Simulation summary

clean monoclinic HfO$_{2}$(001) surface, surface Hf atom (bonded to 5 O, and to Cl of the adsorbate; 0.9 Å below the adsorbate-free surface's top heavy atom) beside intact adsorbed Si2Cl6, coverage 0.95 × 10¹⁴ cm⁻² by r2SCAN on r2SCAN+rVV10 geometries (remark: the surface is metastable, as it has a lower form; at best metastable, as a reacted form is lower) => Bader charge on Hf in the ground state 2.59 e, Bader charge on Hf in the core-hole state, including the charge of the hole 2.71 e